| Compound | Symmetry | System | Method | Remark | Result |
|---|---|---|---|---|---|
| K2InYI6 | R3 | - | PET-OMAD-S (machine-learned potential) | - | lowest zone-centre optic mode frequency (negative when imaginary) 29.35 cm^-1 |
| orthorhombic Ni3Mn3Sc5Mg | No. 44 | - | hybrid DFT (HSE06) | - | net magnetization 1.2 Bohr magnetons per atom |
| tetragonal CS2 | No. 136 | - | HSE06+D3 | - | lowest zone-centre optic mode frequency (negative when imaginary) 37.10 cm^-1 |
| rhombohedral BiInAg2I6 | No. 146 | in the K2InBiI6 lattice | LC-ωPBE | - | theoretical Eg^dir 7.272 eV |
| Mn4NiCu5 | P3m1 | - | DFT (r2SCAN) | not the ground state; doubtful | cell volume per atom 13 Å3/atom |
| TaCu3 | P-6m2 | - | PET-OMat-S (machine-learned potential) | - | GH 22.10 GPa; Hill-averaged Young's modulus 62.83 GPa; elastic stiffness constant C11 149.1 GPa; elastic stiffness constant C12 138.1 GPa; elastic stiffness constant C13 98.95 GPa; elastic stiffness constant C33 237.8 GPa |
| rhombohedral Ag3NiCo4 | No. 166 | - | TM | - | net magnetization 0.9 Bohr magnetons per atom |
| trigonal Ni3MgLi2H9 | No. 164 | - | DFT (r2SCAN) | - | a-axis length 4.594 angstrom; c-axis lattice parameter 5.614 angstrom; density 3.615 g/cc; nearest-neighbor distance averaged over all atoms 1.744 angstrom; shortest bond length from Li to its first coordination sphere 2.213 angstrom; maximum distance from Li to its first-shell neighbors 2.373 angstrom |
| triclinic C34H20F4O2 | No. 2 | 4.5 GPa | mBEEF | doubtful | electron effective mass 2.03 m_e |
| triclinic SeS | No. 1 | - | rev-vdW-DF2 | doubtful: it relaxed to a cell whose proportions differ from the given one's by over 8% | cell volume per atom 24 Å3/atom |
| Ta4AlW5 | P4/mmm | -1.2% biaxial strain in the (100) plane | r2SCAN+SOC | - | N(E) within ~0.2 eV of EF 0.649 states/eV per atom |
| tetragonal Sn3TlY12 | No. 123 | - | DFT-PBEsol | - | formation energy from the elements -0.4 eV per atom |